Compound & Symmetry & System & Theory & Result \\
\hline
LiTiSi$_{2}$O$_{6}$ & C2/c & (001) slab, 7.4 Å film & PBEsol+DMFT & largest persistent d-electron local moment in the paramagnet 0.899 Bohr magnetons; max. instantaneous d moment 1.395 Bohr magnetons \\
Co5Se8 & F-43m & - & PBEsol+DMFT & largest persistent d-electron local moment in the paramagnet 0.539 Bohr magnetons; max. instantaneous d moment 1.584 Bohr magnetons; quasiparticle mass enhancement factor m*/m$_{b}$ 1.479 \\
Co$_{2}$Ni$_{3}$ & R$\bar{3}$m & (10$\bar{1}$1) slab, 8.4 Å film & PBEsol+DMFT & largest persistent d-electron local moment in the paramagnet 1.552 Bohr magnetons; max. instantaneous d moment 1.851 Bohr magnetons; quasiparticle mass enhancement factor m*/m$_{b}$ 3.094 \\
CoAu$_{5}$ & P4/mmm & - & PBEsol+DMFT & largest persistent d-electron local moment in the paramagnet 1.785 Bohr magnetons; max. instantaneous d moment 1.939 Bohr magnetons \\
L12 Fe$_{3}$Pt & Pm$\bar{3}$m & platinum-site iridium (IrPt), 1 in 8 & PBEsol+DMFT & largest persistent d-electron local moment in the paramagnet 2.262 Bohr magnetons; max. instantaneous d moment 2.636 Bohr magnetons \\
Mn2PtNi9 & P-3m1 & - & PBEsol+DMFT & largest persistent d-electron local moment in the paramagnet 3.554 Bohr magnetons; max. instantaneous d moment 3.708 Bohr magnetons \\
Fe$_{5}$Ga & Cmmm & (100) slab, 3.9 Å film & PBEsol+DMFT & largest persistent d-electron local moment in the paramagnet 2.529 Bohr magnetons; max. instantaneous d moment 2.744 Bohr magnetons \\
Hf$_{4}$RuRh & P4/mmm & - & PBEsol+DMFT & largest persistent d-electron local moment in the paramagnet 0.070 Bohr magnetons; max. instantaneous d moment 1.456 Bohr magnetons; quasiparticle mass enhancement factor m*/m$_{b}$ 1.034 \\
Zr$_{2}$Co$_{2}$Al & P4/mbm & neutral cobalt-on-aluminum antisite defect (CoAl), 30-atom cell & PBEsol+DMFT & largest persistent d-electron local moment in the paramagnet 0.699 Bohr magnetons; max. instantaneous d moment 1.580 Bohr magnetons \\
WMoGe4 & - & (110) film, about 9 Å thick, with Ti for the outermost Mo & PBEsol+DMFT & largest persistent d-electron local moment in the paramagnet 0.406 Bohr magnetons; max. instantaneous d moment 1.738 Bohr magnetons; quasiparticle mass enhancement factor m*/m$_{b}$ 1.118 \\
CsCl-type NiMn & - & manganese-site zinc (ZnMn), 25% Zn & PBEsol+DMFT & largest persistent d-electron local moment in the paramagnet 3.522 Bohr magnetons; max. instantaneous d moment 3.672 Bohr magnetons \\
Fe$_{4}$RhPt & F$\bar{4}$3m & neutral iron-on-rhodium antisite defect (FeRh), 24-atom cell & PBEsol+DMFT & largest persistent d-electron local moment in the paramagnet 2.664 Bohr magnetons; max. instantaneous d moment 2.865 Bohr magnetons \\
Hf$_{2}$VN$_{2}$ & C2/m & - & PBEsol+DMFT & largest persistent d-electron local moment in the paramagnet 0.256 Bohr magnetons; max. instantaneous d moment 1.792 Bohr magnetons; quasiparticle mass enhancement factor m*/m$_{b}$ 1.230 \\
Sr$_{2}$NbO$_{4}$ & I4/mmm & - & PBEsol+DMFT & largest persistent d-electron local moment in the paramagnet 0.368 Bohr magnetons; max. instantaneous d moment 1.493 Bohr magnetons \\
D03-ordered Fe$_{3}$Al & - & aluminum-site lead (PbAl), 25% Pb & PBEsol+DMFT & largest persistent d-electron local moment in the paramagnet 2.423 Bohr magnetons; max. instantaneous d moment 2.674 Bohr magnetons \\
CoPt$_{5}$Ni$_{6}$ & Immm & (001) slab, 11.2 Å film & PBEsol+DMFT & largest persistent d-electron local moment in the paramagnet 1.693 Bohr magnetons; max. instantaneous d moment 1.929 Bohr magnetons \\